ωB97M-V//ωB97X-D3(BJ) gives the gas-phase dissociative ionization e⁻ + Rh(C5Me5)(CO) → Rh(C5Me5)⁺ + CO + 2 e⁻ (remark: not checked against measurements; a ground state's spin is unsure) a minimum energy thermochemically required for the reaction at 0 K of 7.45 eV.
HSE06 hybrid DFT predicts that wurtzite Ga0.75Sc0.25N with Y on 8.33% of the cation sites (stress-free, one quasi-random Ga32Sc12Y4N48 cell, single domain) (remark: not checked against measurements) has a piezoelectric coefficient e33 of 1.87 C/m², a piezoelectric coefficient e31 of -0.54 C/m², a piezoelectric coefficient e15 of -0.27 C/m² and an effective piezoelectric stress coefficient e31,f of a clamped film of -1.52 C/m².
transition-state theory on rev-vdW-DF2//r2SCAN+rVV10 predicts that bis(ethylcyclopentadienyl)ruthenium adsorbed on a full inhibitor layer of pivalic acid (bound by tBuCOOH → C5H9O2* + ½ H2; 3.9 per nm²), less one molecule per cell, on pristine (100) surface of TiN (10 Pa gas pressure, 1.78 nm² cell) (remark: not checked against measurements; its electronic state is in doubt; with estimated vibrations) has a log₁₀ of the equilibrium fractional surface coverage of the undissociated molecule at 250 °C, reactions excluded of -10.2.
rev-vdW-DF2 predicts that subsurface fluorine occupying an interstitial position in Si-terminated CoSi2(111) (4.0 F/nm² adlayer (2 per cell), weakest-bound atom placed in its most stable position 2.58 to 5.16 Å beneath the surface, all others adsorbed) (remark: a whole plane shifted sideways, so it may depend on the slab's size) has a vibrational wavenumber of F in the frozen host (lowest of its three modes) of 200 cm-1, a second lowest of the three F normal-mode frequencies in a rigid host of 364 cm-1 and a frozen-host frequency of the hardest of the three vibrational modes of the fluorine atom of 434 cm-1.